Simulation summary

Calculations on Ir(CH2CHCH2) adsorbate on the Si-terminated (011) surface of IrSi (axis setting b < a < c) precovered with 2.5 Cl atoms per nm² (1.57 nm² cell) with rev-vdW-DF2 yield a net charge of the adsorbed species by Bader analysis of -0.39 e, a ΔWF on adsorption of -0.36 eV and a highest harmonic vibrational frequency of the adsorbate of 3120 cm-1.
Calculations on Si2H6 adsorbed on Mo(321) with an F precoverage of 10.8 nm⁻² (1.11 nm² cell) with rev-vdW-DF2 (remark: an adsorbate has partly split; an adsorbed state may be short-lived; it may split as it lands) yield a net charge of the adsorbed species by Bader analysis of -0.50 e, a ΔWF on adsorption of 0.21 eV and a highest harmonic vibrational frequency of the adsorbate of 2172 cm-1.
Calculations on atomic Nb on NbSi2(10-12), Si termination, precovered by 15.6 Si per nm² (1.53 nm² cell) with rev-vdW-DF2 (remark: the surface itself rearranges; the layer rearranges into a lower form than its reference; an adsorbed state may be short-lived; the layer has a lower arrangement that the search missed; the layer is metastable) yield a net charge of the adsorbed species by Bader analysis of 0.76 e, a ΔWF on adsorption of 0.01 eV and a highest harmonic vibrational frequency of the adsorbate of 234 cm-1.
With rev-vdW-DF2, we obtain for Al(CH3CH(CH2)CH3)3 adsorbed on Al-terminated RuAl(100) precovered with 6.2 CO per nm² (1.61 nm² cell) (remark: the layer rearranges into a higher form than its reference, and a lower one may exist; an adsorbed state may be short-lived) a net charge of the adsorbed species by Bader analysis of -0.05 e, a ΔWF on adsorption of 0.06 eV and a highest harmonic vibrational frequency of the adsorbate of 3025 cm-1.
Calculations on MgCp2 adsorbed on aminated monoclinic HfO2(001), with 3.8 bridging NH2 and 3.8 bridging OH per nm² (coverage 0.95 per nm², intact) with r²SCAN+rVV10 (remark: partly dissociated, with a bond stretched by over 18%; the surface is metastable, as it has a lower form) yield a net charge of the adsorbed species by Bader partitioning of 0.08 e and a ΔE_vac on adsorption of 0.77 eV.
Calculations on CO-precovered Ir(111) (7.8 CO per nm²) with adsorbed CH3OH (1.03 nm² cell) with rev-vdW-DF2 (remark: the layer rearranges into a higher form than its reference, and a lower one may exist) yield a net charge of the adsorbed species by Bader analysis of 0.11 e, a ΔWF on adsorption of -0.50 eV and a highest harmonic vibrational frequency of the adsorbate of 3596 cm-1.
With r²SCAN+rVV10, we obtain for CO adsorbed on bare tetragonal SrTiO3(001) with TiO2 termination (coverage 0.83 per nm², intact) (remark: the gap nearly closes, so it's sensitive to the cell and method; the real surface's reconstruction is left out; a bond of the surface opens) a net charge of the adsorbed species by Bader partitioning of 1.11 e, a ΔE_vac on adsorption of 0.17 eV and a size of the Hirshfeld-partitioned spin moment on the adsorbed species of 0.00 μ_B.
Calculations on SiH3(NMe2) adsorbed on AlN(0001), with three F for every four top Al atoms (coverage 1.00 per nm², intact) with r²SCAN+rVV10 (remark: the slab has an unscreened polarization field; a bond of the surface opens) yield a net charge of the adsorbed species by Bader partitioning of 0.07 e and a ΔE_vac on adsorption of -0.34 eV.